Simulation summary

gaseous Mo(CO)4(py), name: tetracarbonyl(pyridine)molybdenum by ωB97X-D3(BJ) => largest C-Mo-N angle 170 degrees